Relaxed structures from a DFT study of one F atom on free-standing pristine monolayer 1H-WSe2

They can include metastable forms, forms that only their symmetry keeps from distorting, and reference structures, such as a clean host or a free molecule. Many lattices were held, and may come from another functional. Learned potentials proposed many of the starting structures, and made any amorphous part.

A sheet (1 F, 54 Se and 27 W atoms, net moment 1 μB), relaxed in r2SCAN+rVV10:
82
Lattice="14.869 8.5846 0 -14.869 8.5846 0 0 0 17" pbc="T T F"
Se -1.643 0.947 6.004
Se 1.641 0.948 6.005
Se -6.607 3.814 6.008
Se -3.304 3.819 5.997
Se -0.001 3.812 6.008
Se 3.302 3.819 5.997
Se 6.606 3.814 6.008
Se -11.568 6.679 6.009
Se -8.265 6.677 6.01
Se -4.957 6.68 6.008
Se -1.651 6.674 6.01
Se 1.648 6.674 6.01
Se 4.956 6.681 6.007
Se 8.263 6.676 6.01
Se 11.566 6.678 6.008
Se -9.91 9.535 5.998
Se -6.606 9.537 6.008
Se -3.308 9.536 6.008
Se -0.001 9.54 6.008
Se 3.306 9.536 6.007
Se 6.604 9.537 6.006
Se 9.909 9.535 5.997
Se -4.955 12.403 6.01
Se -1.657 12.399 5.997
Se 1.655 12.399 5.997
Se 4.954 12.403 6.011
Se -0.001 15.273 6.004
W -3.3 1.905 7.649
W -0.002 13.359 7.649
W -0.002 1.902 7.681
W 3.301 1.905 7.65
W -8.259 4.769 7.672
W -4.952 4.771 7.667
W -1.652 4.761 7.671
W 1.65 4.762 7.671
W 4.95 4.771 7.667
W 8.258 4.767 7.671
W -13.222 7.633 7.681
W -9.921 7.634 7.671
W -6.612 7.63 7.673
W -3.304 7.629 7.673
W -0.001 7.634 7.671
W 3.303 7.629 7.671
W 6.609 7.632 7.671
W 9.92 7.633 7.67
W 13.221 7.633 7.681
W -8.262 10.487 7.667
W -4.956 10.494 7.672
W -1.657 10.496 7.668
W 1.656 10.496 7.667
W 4.954 10.493 7.672
W 8.26 10.486 7.667
W -3.298 13.358 7.671
W 3.297 13.359 7.671
Se -6.603 3.812 9.33
Se -3.302 3.8 9.328
Se -0.001 3.811 9.342
Se 3.3 3.801 9.328
Se 6.602 3.812 9.33
Se -11.57 6.679 9.342
Se -8.267 6.678 9.335
Se -4.956 6.675 9.335
Se -1.651 6.671 9.334
Se 1.649 6.672 9.334
Se 4.955 6.676 9.334
Se 8.265 6.678 9.333
Se 11.568 6.679 9.342
Se -9.927 9.543 9.329
Se -6.611 9.539 9.334
Se -3.303 9.54 9.335
Se 0 9.546 9.33
Se 3.303 9.539 9.335
Se 6.609 9.539 9.334
Se 9.926 9.543 9.328
Se -4.953 12.404 9.334
Se -1.641 12.41 9.328
Se 1.639 12.411 9.328
Se 4.952 12.404 9.333
Se 1.64 0.948 9.35
Se 13.228 9.53 9.352
Se -0.001 15.276 9.352
F 14.853 8.577 11.003

A sheet (1 F, 54 Se and 27 W atoms, net moment 1 μB), relaxed in r2SCAN+rVV10:
82
Lattice="14.869 8.5846 0 -14.869 8.5846 0 0 0 17" pbc="T T F"
Se -3.314 3.797 5.89
Se -0.002 3.801 5.899
Se 3.308 3.798 5.892
Se -8.263 6.661 5.896
Se -4.96 6.661 5.896
Se -1.657 6.665 5.893
Se 1.653 6.662 5.896
Se 4.955 6.66 5.898
Se 8.258 6.661 5.897
Se -13.215 9.521 5.893
Se -9.914 9.522 5.898
Se -6.611 9.523 5.896
Se -3.307 9.525 5.895
Se -0.002 9.521 5.899
Se 3.303 9.524 5.897
Se 6.606 9.522 5.897
Se 9.91 9.521 5.899
Se 13.212 9.521 5.894
Se -8.26 12.383 5.896
Se -4.958 12.385 5.897
Se -1.654 12.385 5.897
Se 1.649 12.385 5.897
Se 4.953 12.384 5.897
Se 8.254 12.382 5.895
Se -3.307 15.246 5.898
Se -0.003 15.248 5.901
Se 3.303 15.245 5.897
W -0.001 1.881 7.559
W -4.965 4.751 7.558
W -1.675 4.759 7.555
W 1.669 4.756 7.56
W 4.959 4.75 7.56
W -9.914 7.613 7.56
W -6.612 7.615 7.559
W -3.308 7.619 7.558
W -0.002 7.612 7.561
W 3.303 7.618 7.561
W 6.607 7.615 7.56
W 9.91 7.613 7.561
W -11.567 10.477 7.56
W -8.261 10.477 7.56
W -4.959 10.477 7.559
W -1.656 10.478 7.559
W 1.652 10.478 7.56
W 4.954 10.476 7.56
W 8.257 10.476 7.56
W 11.564 10.477 7.56
W -6.61 13.338 7.56
W -3.306 13.339 7.561
W -0.002 13.338 7.561
W 3.301 13.338 7.56
W 6.605 13.338 7.559
W -1.658 16.203 7.562
W 1.655 16.202 7.56
Se -3.32 3.797 9.225
Se -0.002 3.785 9.166
Se 3.315 3.796 9.228
Se -8.262 6.661 9.223
Se -4.96 6.661 9.22
Se -1.659 6.668 9.223
Se 1.653 6.667 9.225
Se 4.956 6.66 9.222
Se 8.258 6.661 9.224
Se -13.215 9.52 9.227
Se -9.914 9.522 9.222
Se -6.611 9.522 9.222
Se -3.308 9.525 9.223
Se -0.002 9.523 9.221
Se 3.303 9.525 9.224
Se 6.606 9.522 9.223
Se 9.91 9.522 9.222
Se 13.213 9.523 9.228
Se -8.259 12.383 9.224
Se -4.958 12.384 9.222
Se -1.654 12.385 9.224
Se 1.65 12.385 9.223
Se 4.954 12.384 9.222
Se 8.254 12.383 9.223
Se -3.307 15.246 9.225
Se -0.001 15.248 9.223
Se 3.303 15.245 9.224
F 0.086 3.192 11.11

A sheet (1 F, 54 Se and 27 W atoms, net moment 1 μB), relaxed in r2SCAN+rVV10:
82
Lattice="14.869 8.5846 0 -14.869 8.5846 0 0 0 17" pbc="T T F"
Se -3.303 3.799 5.962
Se 0.002 3.805 5.962
Se 3.301 3.803 5.965
Se -8.263 6.666 5.963
Se -4.959 6.663 5.958
Se -1.653 6.666 5.955
Se 1.652 6.663 5.959
Se 4.956 6.665 5.958
Se 8.262 6.663 5.959
Se -13.217 9.53 5.972
Se -9.918 9.529 5.972
Se -6.613 9.526 5.962
Se -3.308 9.525 5.956
Se -0.001 9.525 5.954
Se 3.305 9.524 5.954
Se 6.611 9.524 5.956
Se 9.915 9.525 5.961
Se 13.219 9.528 5.968
Se -8.264 12.384 5.964
Se -4.959 12.387 5.958
Se -1.656 12.385 5.954
Se 1.652 12.386 5.952
Se 4.959 12.385 5.955
Se 8.262 12.387 5.958
Se -0.004 15.245 5.951
Se 3.308 15.245 5.953
Se -3.303 15.251 5.963
W -0.001 1.907 7.637
W 3.3 1.907 7.643
W -4.957 4.756 7.621
W -1.653 4.763 7.62
W 1.651 4.759 7.627
W 4.955 4.761 7.624
W -9.917 7.619 7.628
W -6.609 7.618 7.623
W -3.305 7.618 7.619
W -0.001 7.62 7.619
W 3.304 7.62 7.62
W 6.609 7.618 7.62
W 9.912 7.618 7.623
W -8.261 10.477 7.63
W -4.957 10.479 7.621
W -1.654 10.478 7.617
W 1.652 10.479 7.616
W 4.957 10.478 7.617
W 8.261 10.479 7.621
W 11.564 10.476 7.628
W -6.609 13.34 7.623
W -3.304 13.339 7.62
W -0.003 13.336 7.616
W 3.306 13.336 7.617
W 6.609 13.339 7.62
W -1.649 16.203 7.627
W 1.651 16.18 7.612
Se 1.646 0.974 9.274
Se -3.304 3.806 9.285
Se -0.009 3.82 9.293
Se 3.308 3.82 9.298
Se -8.26 6.661 9.285
Se -4.955 6.663 9.284
Se -1.653 6.669 9.284
Se 1.651 6.67 9.286
Se 4.956 6.669 9.286
Se 8.259 6.663 9.285
Se -9.909 9.522 9.298
Se -6.605 9.524 9.288
Se -3.304 9.525 9.282
Se 0 9.527 9.28
Se 3.304 9.528 9.281
Se 6.608 9.526 9.282
Se 9.909 9.524 9.288
Se 13.213 9.523 9.296
Se -8.262 12.39 9.289
Se -4.956 12.386 9.285
Se -1.654 12.383 9.281
Se 1.651 12.384 9.278
Se 4.957 12.383 9.281
Se 8.261 12.387 9.283
Se -3.305 15.246 9.285
Se -0.002 15.238 9.283
Se 3.304 15.239 9.283
F 1.615 1.952 11.049

A sheet (1 F, 54 Se and 27 W atoms, net moment 1 μB), relaxed in r2SCAN+rVV10:
82
Lattice="14.869 8.5846 0 -14.869 8.5846 0 0 0 17" pbc="T T F"
Se -1.744 1.006 6.834
Se 1.741 1.006 6.833
Se -6.607 3.813 6.837
Se -3.316 3.842 6.838
Se 3.313 3.843 6.836
Se 6.605 3.813 6.836
Se -0.002 3.889 6.789
Se -11.502 6.64 6.788
Se 11.5 6.64 6.789
Se -8.244 6.671 6.838
Se -4.957 6.684 6.832
Se -1.658 6.696 6.838
Se 1.655 6.696 6.838
Se 4.954 6.684 6.831
Se 8.241 6.671 6.839
Se -9.885 9.533 6.837
Se -6.604 9.534 6.832
Se -3.312 9.535 6.83
Se -0.001 9.542 6.836
Se 3.31 9.535 6.829
Se 6.602 9.534 6.831
Se 9.883 9.533 6.837
Se -4.971 12.387 6.838
Se -1.671 12.378 6.838
Se 1.67 12.377 6.837
Se 4.969 12.387 6.84
Se -0.001 15.158 6.832
F -0.001 0 8.5
W 3.366 1.945 8.5
W -0.001 2.093 8.5
W -8.251 4.765 8.5
W -4.962 4.787 8.501
W -1.639 4.79 8.5
W 1.636 4.789 8.5
W 4.96 4.785 8.5
W 8.25 4.762 8.5
W -13.059 7.538 8.499
W 13.056 7.537 8.501
W -9.904 7.607 8.5
W -6.599 7.633 8.501
W -3.313 7.638 8.501
W -0.001 7.643 8.5
W 3.312 7.639 8.499
W 6.596 7.635 8.5
W 9.902 7.607 8.5
W -8.244 10.488 8.5
W -4.959 10.482 8.5
W -1.667 10.479 8.5
W 1.665 10.479 8.5
W 4.957 10.479 8.5
W 8.243 10.487 8.501
W 11.5 10.528 8.501
W 0 13.282 8.5
W -3.33 13.357 8.5
W 3.328 13.357 8.5
Se -1.744 1.005 10.167
Se 1.741 1.005 10.166
Se -6.607 3.814 10.164
Se -3.316 3.842 10.163
Se 3.313 3.843 10.163
Se 6.605 3.814 10.163
Se -0.001 3.889 10.211
Se -11.503 6.641 10.211
Se 11.5 6.639 10.212
Se -8.244 6.672 10.163
Se -4.956 6.684 10.17
Se -1.658 6.696 10.162
Se 1.656 6.697 10.161
Se 4.955 6.684 10.169
Se 8.241 6.671 10.161
Se -9.885 9.534 10.163
Se -6.604 9.535 10.168
Se -3.312 9.536 10.17
Se -0.001 9.542 10.163
Se 3.31 9.535 10.171
Se 6.602 9.534 10.17
Se 9.882 9.533 10.165
Se -4.971 12.387 10.162
Se -1.672 12.377 10.162
Se 1.67 12.377 10.163
Se 4.969 12.386 10.161
Se -0.001 15.158 10.168
